transition-state theory on optB88-vdW//r2SCAN+rVV10 (no better than guessing on published processes) run on bare Ru(0001) vs. a-SiO₂ (4.1 OH/nm²), initial uptake of RuO4 after the inhibitor butylphosphonic acid (100 Pa; a full layer wherever it stays), precursor partial pressure 10 Pa (remark: r2SCAN+rVV10 missed its lab check on sticking probabilities; first steps on ideal surfaces, not a film's selectivity; one patch of a glass that a learned potential made; the slab has a lower form; this approach missed its lab check on selectivity; uptake on Ru(0001) may be too low) finished: log10[uptake rate on Ru(0001) / uptake rate on SiO₂] at 250 °C = 1.2